a-InGaZnO$_4$ at a low density of 5.53 g/cm³, Ga atom (bonded to 4 O; 2.94 Å from the defect) at interstitial H (charge -1; as a hydroxyl; nearest metals Zn at 2.4 Å, Zn at 2.4 Å, Ga at 2.5 Å, In at 2.9 Å and Ga at 2.9 Å)
functional: DFT (r2SCAN)
remark: not checked against measurements; a learned potential made the glass; metals trap two of the electrons, and in HSE06 such forms are almost never as stable as charge +1; includes a lasting rearrangement of the glass; without the cell's charged background, about 0.2 eV higher per unit of positive charge; with the core hole its sign may differ
initial-state Ga 1s core-level binding energy shift relative to the Ga average in the defect-free film: -0.33 eV
initial-state Ga 1s core-level binding energy shift relative to the same atom in the defect-free structure: 0.00 eV